Q: What does PW6B95-D3(BJ)//ωB97X-D3(BJ) give for the gas-phase reaction Hf(CH3O)(MeCp)2(CH3) + cyclo[OSiH2OSiH2] → Hf(OSiH2OSiH2CH3)(CH3O)(MeCp)2 (second reactant: a molecular model of a siloxane ring of two Si; surface modeled: silica) (remark: not checked against measurements)?
A: The activation enthalpy at 298 K (from separated reactants, singlet path) is 12.7 kJ/mol.

Task: estimate the PBE0-D3(BJ)//ωB97X-D3(BJ) result for PtCl2(CO)2 + Al(CH3)3 → Pt(CH3)Cl(CO)2 + Al(CH3)2Cl (gas-phase ligand exchange) (remark: not checked against measurements).
Answer: activation enthalpy at 298 K (from separated reactants, singlet path) -8.3 kJ/mol

Q: What does CCSD(T)//PBE0-D3(BJ) give for the gas-phase reaction WCl4 + SiH4 → WHCl3 + SiH3Cl (remark: not checked against measurements; oxidative addition wasn't searched)?
A: The activation enthalpy at 298 K (one step, from separated reactants) is 80.9 kJ/mol.

Q: What does PBE0-D3(BJ) give for the gas-phase reaction W(OMe)5 → WH(OMe)4 + HCHO (remark: not checked against measurements; the saddle lies below the separated products; the functionals disagree widely)?
A: The activation enthalpy at 298 K (one step) is 177.7 kJ/mol and the activation entropy at 298 K and 1 bar (one step) is -25 J/(mol K).

Task: estimate the ωB97M(2)//PBE0-D3(BJ) result for the gas-phase reaction Rh(allyl)3 + H2 → Rh(allyl)2H + propene (remark: not checked against measurements; oxidative addition wasn't searched).
Answer: activation enthalpy at 298 K (one step, from separated reactants) 112.6 kJ/mol

Q: What does PBE0-D3(BJ) give for the gas-phase reaction SiCl3(NEt2) → SiCl3(NHEt) + C2H4 (remark: not checked against measurements)?
A: The activation enthalpy at 298 K (one step) is 298.0 kJ/mol and the activation entropy at 298 K and 1 bar (one step) is 3 J/(mol K).

Q: What does r²SCAN-D4//PBE0-D3(BJ) give for the gas-phase reaction Cr(Me-amd)3 + H2O → Cr(OH)(Me-amd)2 + HMe-amd (Me-amd: N,N'-dimethylacetamidinato) (remark: not checked against measurements; the saddle lies below the separated products; a lower saddle may have been missed; the barrier from the reactants' complex may be much higher)?
A: The activation enthalpy at 298 K (one step, from separated reactants) is 17.3 kJ/mol.

Task: estimate the PW6B95-D3(BJ)//ωB97X-D3(BJ) result for Ga(CH3)3 + BCl3 → Ga(CH3)2Cl + BCl2CH3 (gas-phase ligand exchange) (remark: not checked against measurements).
Answer: activation enthalpy at 298 K (from separated reactants, singlet path) 19.8 kJ/mol

Q: What does PBE0-D3(BJ) give for the gas-phase reaction Pt(MeCp)Me3 + NH3 → Pt(MeCp)Me2(NH2) + CH4 (remark: not checked against measurements; the barrier from the reactants' complex may be much higher)?
A: The activation enthalpy at 298 K (one step, from separated reactants) is 183.4 kJ/mol and the activation entropy at 298 K and 1 bar (one step, from separated reactants) is -153 J/(mol K).

Task: estimate the r²SCAN-D4//PBE0-D3(BJ) result for the gas-phase reaction Rh(C5Me5)(CO)2 + H2 → RhH(CO)2 + C5Me5H (remark: not checked against measurements; the saddle lies below the separated products; oxidative addition wasn't searched).
Answer: activation enthalpy at 298 K (one step, from separated reactants) 144.0 kJ/mol

Q: What does r²SCAN-D4//ωB97X-D3(BJ) give for Hf(CH3O)4 + Si2H6 → HfH(CH3O)3 + CH3OSiH2SiH3 (gas-phase ligand exchange) (remark: not checked against measurements; the saddle lies below the separated products)?
A: The activation enthalpy at 298 K (from separated reactants, singlet path) is 31.4 kJ/mol.

Q: What does ωB97M(2)//PBE0-D3(BJ) give for the gas-phase reaction Si(NMe2)3(OMe) → SiH(NMe2)3 + HCHO (remark: not checked against measurements)?
A: The activation enthalpy at 298 K (one step) is 313.1 kJ/mol.

Q: What does ωB97M-V//ωB97X-D3(BJ) (ωB97X-V for some structures) give for the gas-phase reaction MoOF4 + Si(OH)(CH3)(OSiH3)2 → MoO(OSi(CH3)(OSiH3)2)F3 + HF (second reactant: a molecular model of a silanol beside a methyl; surface modeled: a low-k organosilicate) (remark: not checked against measurements)?
A: The activation enthalpy at 298 K (from separated reactants, singlet path) is -0.4 kJ/mol.

Task: estimate the ωB97M(2)//PBE0-D3(BJ) result for the gas-phase reaction Hf(OEt)4 + H2O → Hf(OH)(OEt)3 + EtOH (remark: not checked against measurements; the saddle lies below the separated products; the reactants first form a complex; the barrier from the reactants' complex may be much higher).
Answer: activation enthalpy at 298 K (one step, from separated reactants) -11.6 kJ/mol

Task: estimate the PW6B95-D3(BJ)//ωB97X-D3(BJ) result for the formation of WCl4 and CO2 from WOCl4 and CO by gas-phase O-atom transfer (remark: the same calculation in ωB97M-V missed its lab check on activation energies; a far lower saddle may exist; strong spin-orbit coupling is left out).
Answer: activation enthalpy at 298 K (from separated reactants, triplet path) 313.2 kJ/mol

Task: estimate the PW6B95-D3(BJ)//ωB97X-D3(BJ) result for the gas-phase reaction MoO2Br2 + SiH3NHSiH3 → MoO(N(SiH3)2)(OH)Br2 (second reactant: a molecular model of an imide bridge; surface modeled: silicon nitride) (remark: not checked against measurements).
Answer: activation enthalpy at 298 K (from separated reactants, singlet path) 93.0 kJ/mol

Q: What does ωB97M-V//PBE0-D3(BJ) give for the gas-phase reaction Pt(MeCp)Me3 + H2 → PtHMe3 + MeCpH (remark: not checked against measurements; oxidative addition wasn't searched)?
A: The activation enthalpy at 298 K (one step, from separated reactants) is 170.4 kJ/mol, the Gibbs energy of activation at 298 K and 1 bar (one step, from separated reactants) is 204 kJ/mol, the Gibbs energy of activation at 500 K and 1 bar (one step, from separated reactants) is 229 kJ/mol and the Gibbs energy of activation at 700 K and 1 bar (one step, from separated reactants) is 255 kJ/mol.

Task: estimate the ωB97M-V//PBE0-D3(BJ) result for the gas-phase reaction Mg(OtBu)2 + NH3 → Mg(NH2)(OtBu) + tBuOH (remark: not checked against measurements; the saddle lies below the separated products; the reactants first form a complex; the barrier from the reactants' complex may be much higher).
Answer: activation enthalpy at 298 K (one step, from separated reactants) -37.2 kJ/mol, Gibbs energy of activation at 298 K and 1 bar (one step, from separated reactants) 7 kJ/mol, Gibbs energy of activation at 500 K and 1 bar (one step, from separated reactants) 38 kJ/mol and Gibbs energy of activation at 700 K and 1 bar (one step, from separated reactants) 68 kJ/mol

Task: estimate the ωB97M-V//ωB97X-D3(BJ) result for the gas-phase ligand exchange IrF6 + SiH3N(CH3)2 → Ir(N(CH3)2)F5 + SiH3F (remark: not checked against measurements; strong spin-orbit coupling is left out).
Answer: activation enthalpy at 298 K (from separated reactants, quartet path) -68.2 kJ/mol

Task: estimate the PBE0-D3(BJ) result for the gas-phase reaction Y(iPr)3 → YH(iPr)2 + propene (remark: not checked against measurements; the saddle lies below the separated products).
Answer: activation enthalpy at 298 K (one step) 57.9 kJ/mol and activation entropy at 298 K and 1 bar (one step) -19 J/(mol K)

Task: estimate the PBE0-D3(BJ) result for the gas-phase reaction Si(NHEt)(OMe)3 → Si(NH2)(OMe)3 + C2H4 (remark: not checked against measurements).
Answer: activation enthalpy at 298 K (one step) 290.8 kJ/mol and activation entropy at 298 K and 1 bar (one step) -9 J/(mol K)

Task: estimate the CCSD(T)//PBE0-D3(BJ) result for the gas-phase reaction RhCp(chd) + H2 → RhH(chd) + CpH (chd: 1,3-cyclohexadiene) (remark: not checked against measurements; the saddle lies below the separated products; oxidative addition wasn't searched).
Answer: activation enthalpy at 298 K (one step, from separated reactants) 179.1 kJ/mol

Q: What does PBE0-D3(BJ) give for the gas-phase reaction SnH3(OEt) → SnH3(OH) + C2H4 (remark: not checked against measurements)?
A: The activation enthalpy at 298 K (one step) is 248.1 kJ/mol and the activation entropy at 298 K and 1 bar (one step) is 12 J/(mol K).

Q: What does PBE0-D3(BJ)//ωB97X-D3(BJ) give for the gas-phase reaction Si(CH3)3(NHSi(CH3)3) + Si(O)(OSiH3)3 → Si(CH2)(CH3)2(NHSi(CH3)3) + Si(OH)(OSiH3)3 (second reactant: a molecular model of a non-bridging oxygen, which is an Si-O radical; surface modeled: silica) (remark: not checked against measurements)?
A: The activation enthalpy at 298 K (from separated reactants, doublet path) is -39.5 kJ/mol.